First-principles data

compound & case & method & remark & result \\
\hline
amorphous In-Ga-Zn oxide (In:Ga:Zn = 2:1:1) & O atom (bonded to 2 In and 1 Ga; 2.76 Å from the defect) at interstitial H (charge -1; as H on metal; nearest metals Zn at 1.7 Å, In at 2.0 Å, Ga at 2.7 Å, In at 3.2 Å and In at 3.3 Å) & r2SCAN & such values missed their lab check; a learned potential made the glass; usually not the lowest form at this charge & C_Q(¹⁷O) 4.79 MHz; electric field gradient asymmetry parameter 0.67 \\
InGaZnO$_{4}$ in a low-density amorphous state at 4.75 g/cm³ & O atom (bonded to 1 In and 3 Zn at 1.98 to 2.12 Å), defect-free, quenched sample 5 & LAK on r²SCAN geometries & such values missed their lab check; a learned potential made the glass & C_Q(¹⁷O) -3.01 MHz \\
non-crystalline In–Ga–Zn oxide with [In]:[Ga]:[Zn] = 2:2:1 & O atom (bonded to 3 In; 3.63 Å from the defect) at interstitial H (charge -1; as a hydroxyl; nearest metals Ga at 2.3 Å, Ga at 2.8 Å, In at 2.9 Å, Zn at 2.9 Å and In at 3.3 Å) & HSE06 on r²SCAN geometries & such values missed their lab check; a learned potential made the glass; metals trap two of the electrons, and in HSE06 such forms are almost never as stable as charge +1; includes a lasting rearrangement of the glass & C_Q(¹⁷O) 4.17 MHz \\
amorphous gallium zinc oxide with an atomic Ga:Zn ratio of 1:1 & O atom (bonded to 1 Ga and 3 Zn; 3.94 Å from the defect) at interstitial H (charge +1; as a hydroxyl; nearest metals Zn at 2.3 Å, Zn at 2.4 Å, Zn at 2.5 Å, Zn at 2.8 Å and Zn at 3.2 Å) & r2SCAN & such values missed their lab check; a learned potential made the glass & C_Q(¹⁷O) 1.96 MHz; electric field gradient asymmetry parameter 0.69 \\
amorphous indium zinc oxide with an atomic In:Zn ratio of 1:1 & O atom (bonded to 4 In; 2.73 Å from the defect) at interstitial H (charge -1; as H on metal; nearest metals Zn at 1.7 Å, In at 1.8 Å, In at 3.1 Å, Zn at 3.1 Å and In at 3.3 Å) & r2SCAN & such values missed their lab check; a learned potential made the glass; usually not the lowest form at this charge; includes a lasting rearrangement of the glass & C_Q(¹⁷O) -2.58 MHz; electric field gradient asymmetry parameter 0.64 \\
amorphous gallium zinc oxide with an atomic Ga:Zn ratio of 1:5 & O atom (bonded to 3 Zn at 1.86 to 1.90 Å), defect-free, quenched sample 2 & HSE06 on r²SCAN geometries & such values missed their lab check; a learned potential made the glass & C_Q(¹⁷O) 4.55 MHz \\
non-crystalline In–Ga–Zn oxide with [In]:[Ga]:[Zn] = 4:2:3 & O atom (bonded to 3 In and 1 Zn; 3.10 Å from the defect) at an O vacancy (charge +2; the missing O was bonded to 2 In, 1 Ga and 1 Zn; nearest metals In at 2.0 Å, Zn at 2.3 Å, Ga at 2.3 Å, In at 2.7 Å and In at 3.4 Å) & LAK on r²SCAN geometries & such values missed their lab check; a learned potential made the glass; the structure isn't a minimum in HSE06 & C_Q(¹⁷O) -1.96 MHz \\
non-crystalline In–Ga–Zn oxide with [In]:[Ga]:[Zn] = 1:1:4 & O atom (bonded to 1 In and 3 Zn; 3.63 Å from the defect) at an O vacancy holding one H (charge +1; as H on metal; the missing O was bonded to 1 Ga and 3 Zn; nearest metals Ga at 1.7 Å, Zn at 1.9 Å, Zn at 2.5 Å, Zn at 2.6 Å and Zn at 3.2 Å) & HSE06 on r²SCAN geometries & such values missed their lab check; a learned potential made the glass; includes a lasting rearrangement of the glass & C_Q(¹⁷O) -2.49 MHz \\
non-crystalline In–Ga–Zn oxide with [In]:[Ga]:[Zn] = 3:1:1 & O atom (bonded to 3 In and 1 Ga; 2.87 Å from the defect) at an O vacancy (charge +2; the missing O was bonded to 4 In; nearest metals In at 2.4 Å, Ga at 2.4 Å, In at 2.6 Å, In at 2.7 Å and In at 2.7 Å) & r2SCAN & such values missed their lab check; a learned potential made the glass; the structure isn't a minimum in HSE06 & C_Q(¹⁷O) -1.91 MHz; electric field gradient asymmetry parameter 0.41 \\
non-crystalline In–Ga–Zn oxide with [In]:[Ga]:[Zn] = 1:3:2 & O atom (bonded to 1 In, 1 Ga and 1 Zn; 2.38 Å from the defect) at an O vacancy holding one H (charge -1; as H on metal; the missing O was bonded to 1 In, 1 Ga and 2 Zn; nearest metals Zn at 1.4 Å, Ga at 1.6 Å, Zn at 2.3 Å, In at 2.4 Å and Ga at 3.4 Å) & LAK on r²SCAN geometries & such values missed their lab check; a learned potential made the glass; it may ionize in a larger cell; metals trap two of the electrons, and in HSE06 such forms are almost never as stable as charge +1 & C_Q(¹⁷O) 5.33 MHz \\
non-crystalline In–Ga–Zn oxide with [In]:[Ga]:[Zn] = 1:1:2 & O atom (bonded to 1 Ga and 2 Zn at 1.82 to 2.03 Å), defect-free, quenched sample 3 & r²SCAN with semicore states & such values missed their lab check; a learned potential made the glass & C_Q(¹⁷O) 5.11 MHz \\
amorphous In-Ga-Zn oxide (In:Ga:Zn = 10:1:1) & O atom (bonded to 3 In; 1.64 Å from the defect) at interstitial H (charge +1; as a hydroxyl; nearest metals In at 2.7 Å, In at 2.7 Å, In at 2.8 Å, In at 2.8 Å and In at 2.9 Å) & LAK on r²SCAN geometries & such values missed their lab check; a learned potential made the glass & C_Q(¹⁷O) 3.76 MHz \\